DFT results

Sc₂RuPd [No. 225] by DFT-LDA (remark: doubtful: it includes the strain energy of another functional's geometry) → E_form -0.8 eV per atom
Mg2Y3Tl [P-3m1] by SevenNet-l3i5 (machine-learned potential) → E_form -0.2 eV per atom
In4SnC2Se [P-6m2] by TM → E_form 0.5 eV per atom
Fe₂CoPt₃ [No. 65] by vdW-DF2 (remark: doubtful: it includes the strain energy of another functional's geometry) → E_form -0.1 eV per atom
IrNi₃Ag₆Al₂ [No. 156] by HSE (remark: doubtful: it includes the strain energy of another functional's geometry) → E_form 0.2 eV per atom
MnGeTe₃ [No. 148], FM by DFT-LDA (remark: doubtful: it includes the strain energy of another functional's geometry) → E_form 0.0 eV per atom
CaInCl₆ [No. 225] by SCAN+rVV10 → E_form -1.5 eV per atom
Sr₄SSe₃ [No. 65] by PET-OMAD-S (machine-learned potential) → E_form -2.1 eV per atom
Pt₃Se₂ [No. 155] by SCAN+rVV10 → E_form -0.1 eV per atom
Mg2Cd2ZnS5 [P1], P1 order with 50% unlike pairs by GGA-PBEsol → E_form -1.0 eV per atom
CoCu₃Al₃ [No. 160] by r2SCAN+rVV10 (remark: doubtful: it includes the strain energy of another functional's geometry) → E_form -0.1 eV per atom
WAsBi [I4/mmm] by r²SCAN (remark: doubtful: it includes the strain energy of another functional's geometry) → E_form 0.2 eV per atom
In8As7Sb [R3] by SevenNet-0 (machine-learned potential) → E_form -0.1 eV per atom
VMoMnGe [No. 216] by SCAN (remark: not the ground state; doubtful) → E_form -0.2 eV per atom
SnMoS₄ [No. 8] by SevenNet-0 (machine-learned potential) (remark: doubtful: it includes the strain energy of another functional's geometry) → E_form -0.4 eV per atom
Rh₆CoCuGa₈ [No. 139] by N12 (remark: doubtful: it includes the strain energy of another functional's geometry) → E_form -0.7 eV per atom